Computed values

reaction Rh(hfac)(CO)2* → Rh(CO)2* + hfac* on Rh(211) precovered with 5.6 Al per nm², 1.78 nm² cell, hfac: hexafluoroacetylacetonate by r2SCAN+rVV10//rev-vdW-DF2 (remark: the same calculation in rev-vdW-DF2 missed its lab check on clean surfaces' barriers; it may split as it lands; the slab's lower magnetic state isn't used; DFT didn't follow the whole path) -> forward barrier E_a,fwd, referenced to the adsorbed reactant 2.04 eV